the (10-10) hcp Al surface [#194] (7.4 Å thick layer) was studied in PW91, where its mean density of states in a window of roughly ±0.2 eV centred on E_F equals 0.422 states/eV per atom.

A (110) film of InSb (thickness ~14 Å, As replacing the outermost Sb atoms) was studied in LDA, where its mean nearest-neighbor separation equals 2.710 Å, its separation of the outermost nuclei along the surface normal equals 11.48 Å and its substituent–host NN distance in the slab equals 2.621 Å.

the (11-20) CdMgTe2 surface [#160] (7.0 Å thick layer) was studied in PBE, where its valence band maximum below the vacuum level equals 5.49 eV.

Within WC, MgGe3O4 [P21/m] is found to have a directionally averaged hole effective mass (harmonic mean) of 1.033 m₀.

Nb3TaC4 [#221] was studied in r2SCAN, where its mean density of states in a window of roughly ±0.4 eV centred on E_F equals 0.345 states/eV per atom.

InAlN2 [R3m] was studied in PBE, where its theoretical smallest direct gap equals 0.789 eV. In the lab, Al0.5In0.5N (alloy, wurtzite, P63mc) shows an optical gap of 2.56 eV (film, sputtered on sapphire, degenerate n-type 10^20-10^21 cm-3, Burstein-Moss shifted).

Within PBE, a neutral vacancy on the Ga sublattice (V_{Ga}) (next to 8 Ga, 2 Nb and 2 Ta) in Ga6NbTa [#12] (24-atom supercell) is found to have a mean density of states in a window of roughly ±0.4 eV centred on E_F of 0.305 states/eV per atom.

the (110) vacancy-ordered double perovskite PbCs2Cl6 surface (3.8 Å thick layer) was studied in HSE06@PBE, where its theoretical bandgap energy equals 2.91 eV.

Within WC, the (010) PdPtSi2 surface [#26] (18.0 Å thick layer) is found to have a work function φ of 4.84 eV.

Within SevenNet-l3i5 (machine-learned potential), a substitutional N impurity at the C site (N_{C}) in B1 GeC (1 out of 16) is found to have an energy of substitution of -1.77 eV.

Within PBEsol, a substitutional P impurity at the S site (P_{S}) in cattierite (CoS2) (1 out of 16) is found to have a mean density of states in a window of roughly ±0.4 eV centred on E_F of 0.579 states/eV per atom, an electron spin polarization in an energy window around E_F of 20.09 %, a cell spin magnetic moment of 5.263 μ_B and a maximum local spin moment of 0.713 μ_B.

HfSiO4 [#113] was studied in revTPSS, where its theoretical smallest direct gap equals 3.223 eV.